Compound	Space group	System	Theory	Result
Ti2TaC3	P-3m1	-	DFT (r2SCAN)	mean surface energy of the equilibrium shape 1.68 J/m²; share of the equilibrium shape on its main form of face 100 %; flatness of the equilibrium shape 1; elongation of the equilibrium shape 1; sphericity of the equilibrium shape 0.81; formation energy of a 5 nm particle -0.766 eV per atom
BaHfN2	P4/nmm	neutral N vacancy	DFT (PBEsol)	change of the net moment by a vacancy 0.00 μB